Calculated properties

Within rev-vdW-DF2, the reaction Co(tmeda)(C2H5)Cl* + H* → Co(tmeda)Cl* + C2H6* on Al/Co-terminated CoAl(110) (tmeda: tetramethylethylenediamine) (remark: the program warned about an electronic state) is found to have a cobalt-carbon distance in the activated complex (bond being broken) of 2.14 Å, a r(C···H) of the newly forming bond in the transition structure of 1.41 Å, a rigid-slab imaginary frequency at the first-order saddle point, given as a positive number of 724 1/cm, a net charge on the adsorbate at the saddle point (Bader partitioning) of -0.09 e and a ZPE(TS) − ZPE(reactant state) of 0.08 eV.